aluminum gallium phosphide AlGaP2 (Pmmn), (001) face, 7.2 Å film / LDA / workfunction 5.3 eV
Ni2GeSi (P21/m), (010) surface, 5.1 Å film / PBEsol / workfunction 4.6 eV
ZrW2TiC4 (C2/m), (010) surface, 4.7 Å film / PBE / workfunction 4.1 eV
PtZrP2F2 (Pm), two-dimensional crystal, 1 layer / r2SCAN (remark: doubtful) / workfunction 4.8 eV
MgTiAgTl intermetallic, (110)-oriented film, about 10 Å thick / optB88-vdW / workfunction 4.3 eV
B2 RuAl (Pm-3m), (110) surface, 6.4 Å film / PBE / workfunction 4.7 eV
Li2AuSn intermetallic (F-43m), (110) face, 4.6 Å film / PBE+D3 / workfunction 3.7 eV
Ta2C (R-3m), (11-20) surface, 7.7 Å film / PBEsol / workfunction 4.0 eV
AlCu (Pmmn), (001) surface, 20.7 Å film / PBE / workfunction 4.1 eV
tetragonal diiron arsenide(100) slab, 5.5 Å film / PBE / workfunction 4.5 eV
tungsten arsenide WAs (I41md), (110) face, 5.9 Å film / PBEsol / workfunction 4.5 eV
bcc indium metal(001) slab, 11.4 Å film / r2SCAN / workfunction 3.9 eV [lab value: In (phase not stated): work function 4.12 eV (polycrystal or average over low-index faces)]
PtSeTe(11-20) slab (P3m1), 5.9 Å film / PBEsol / workfunction 5.1 eV
LaAu2 intermetallic, (110)-oriented film, about 8 Å thick, with In for the outermost Au / PBE / workfunction 3.4 eV
layered lithium cobalt dioxide(11-20) slab, 4.2 Å film / PBEsol / workfunction 4.4 eV [lab value: LiCoO2 (R-3m): work function 4.36 eV (p-type)]
beta-brass (ZnCu), (110) face, 10.3 Å film / PBE / workfunction 4.5 eV
body-centered cubic gold(110) slab, 6.9 Å film / PBE+rVV10L / workfunction 5.2 eV [lab value: Au (fcc, Fm-3m): work function 5.2 eV (single crystal, (110) face)]
InAs, (110) film, about 11 Å thick, with N for the outermost As / PBEsol / workfunction 4.6 eV
TaW intermetallic (Cmme), (010) face, 9.2 Å film / LDA / workfunction 5.1 eV
D03 NiFe3(110) slab, 4.0 Å film / PBEsol / workfunction 4.8 eV
Mo2AsP (Pmc21), (010) surface, 19.2 Å film / PBE / workfunction 3.5 eV
η-Hf3N2(11-20) slab, 8.0 Å film / PBE / workfunction 3.3 eV
CoAg (P-6m2), (11-20) surface, 8.1 Å film / LDA / workfunction 4.5 eV
Na3Bi (Fm-3m), (110) surface, 13.4 Å film / PBEsol / workfunction 3.5 eV